DFT results

hexagonal YAlO3 (space group P6_3/mmc), +4.5% biaxial strain in the (11-20) plane by TASK -> computed E_g 5.38 eV